Calculated properties

When Li substituting for C (Li_C) in 4H-SiC (4H, Li_C(k), q = +3, Li atom relaxed off-site, akin to an Li_i–vacancy complex) is calculated with HSE (remark: from a small supercell, whose images affect the defect strongly), the lithium–silicon separation for the 3rd to 4th closest Si atoms in the combined coordination environment of Li and its starting site is 2.35 Å, the radial force constant for the 3rd to 4th shortest Li–Si contacts (counting Si atoms neighbouring Li or its unrelaxed site) is 3.7 eV/Å², the lithium–silicon separation for the 5th closest Si in the combined coordination environment of Li and its unrelaxed site is 2.37 Å, the longitudinal spring constant between lithium and its 5th nearest silicon atom among the neighbors of its relaxed and initial positions is 3.7 eV/Å², the lithium–silicon separation for the 6th closest Si in the combined coordination environment of Li and its unrelaxed site is 2.38 Å and the longitudinal spring constant between lithium and its 6th nearest silicon atom among the neighbors of its relaxed and initial positions is 3.3 eV/Å².